Task: estimate the HSE06 result for rhombohedral CaGa₂P₂O₇ (R32, no. 155).
Answer: calculated direct band gap 4.937 eV

Task: estimate the HSE06 result for rhombohedral CdZn₄Se₄Te (R3m, no. 160).
Answer: calculated direct band gap 0.663 eV